Q: What does r2SCAN+rVV10 give for Pbam Pb3O4(100) on Pnma SrGd2O4(001), fit 2?
A: The work of separation per unit area is 1.64 J/m2, the shortest interatomic distance across the interface is 2.29 Å and the interface dipole barrier is 0.904 eV.

Q: What does r2SCAN+rVV10 give for SnO₂ (101) (P4₂/mnm) with a FeSe₂ (001) (Pnnm) overlayer?
A: The work of separation per unit area is 1.26 J/m2, the shortest interatomic distance across the interface is 1.83 Å and the interface dipole barrier is -1.40 eV.

Task: estimate the r2SCAN+rVV10 result for Ba₂OTe (001) (P4/nmm) with a TiRe (100) (Pm-3m) overlayer (remark: this method failed a lab check: work of separation).
Answer: work of separation per unit area 1.43 J/m2

Q: What does r2SCAN+rVV10 give for TiS₂ (0001) (P-3m1) with an Al₂O₃ (0001) (R-3c) overlayer?
A: The work of separation per unit area is 0.629 J/m2, the shortest interatomic distance across the interface is 2.50 Å and the interface dipole barrier is -0.684 eV.

Task: estimate the r2SCAN+rVV10 result for P63/mmc Hf(0001) on Fm-3m CaF2(111) (remark: this method failed a lab check: work of separation).
Answer: work of separation per unit area 0.525 J/m2

Q: What does r2SCAN+rVV10 give for BaAl₂O₄ (0001) (P6₃22) with a GaSb (111)A (F-43m) overlayer?
A: The work of separation per unit area is 0.985 J/m2, the shortest interatomic distance across the interface is 1.96 Å and the interface dipole barrier is 2.74 eV.

Task: estimate the r2SCAN+rVV10 result for CaS (100) (Fm-3m) with a Fe (100) (Im-3m) overlayer (remark: this method failed a lab check: work of separation).
Answer: work of separation per unit area 0.733 J/m2

Q: What does r2SCAN+rVV10 give for SrTiO₃ (110) (Pm-3m) with a V₃Sn (110) (Pm-3n) overlayer (remark: this method failed a lab check: work of separation)?
A: The work of separation per unit area is 2.62 J/m2.

Task: estimate the r2SCAN+rVV10 result for AlInAs₂ (100) (P-4m2) [zincblende (110)] with a CuI (110) (F-43m) overlayer.
Answer: work of separation per unit area 1.03 J/m2, shortest interatomic distance across the interface 2.31 Å and interface dipole barrier -0.360 eV

Task: estimate the r2SCAN+rVV10 result for SrTiO₃ (100) (Pm-3m) with a RbLaS₂ (10-14) (R-3m) overlayer.
Answer: work of separation per unit area 0.794 J/m2, shortest interatomic distance across the interface 2.44 Å and interface dipole barrier -0.491 eV

Task: estimate the r2SCAN+rVV10 result for a Fe (110) coating on scheelite-type CaWO₄ (112) (remark: this method failed a lab check: a work of adhesion's change between two substrates).
Answer: interface separation energy 1.16 J/m2, adhesion energy Wad (capped at twice the metal's surface energy) 1.16 J/m2 and Young's contact angle 126 deg

Task: estimate the r2SCAN+rVV10 result for an Ir (001) coating on wolframite-type InTaO₄ (010) (remark: this method failed a lab check: a work of adhesion's change between two substrates).
Answer: interface separation energy 1.82 J/m2, adhesion energy Wad (capped at twice the metal's surface energy) 1.82 J/m2 and Young's contact angle 119 deg

Q: What does r2SCAN+rVV10 give for Fm-3m CsF(110) on R-3m RbErS2(10-14), fit 2?
A: The work of separation per unit area is 0.493 J/m2, the shortest interatomic distance across the interface is 2.17 Å and the interface dipole barrier is -1.90 eV.

Q: What does r2SCAN+rVV10 give for P63/mmc Zr(10-11) on R-3m B6P(10-11) (remark: this method failed a lab check: work of separation)?
A: The work of separation per unit area is 4.69 J/m2.

Q: What does r2SCAN+rVV10 give for GaN (11-20) (P6₃mc) with a CaO (100) (Fm-3m) overlayer?
A: The work of separation per unit area is 0.876 J/m2, the shortest interatomic distance across the interface is 1.97 Å and the interface dipole barrier is -2.12 eV.

Task: estimate the r2SCAN+rVV10 result for a Ta (110) coating on TiO2-ended cubic perovskite-type BaTiO₃ (001) (remark: this method failed a lab check: a work of adhesion's change between two substrates).
Answer: interface separation energy 3.36 J/m2, adhesion energy Wad (capped at twice the metal's surface energy) 3.36 J/m2 and Young's contact angle 79.9 deg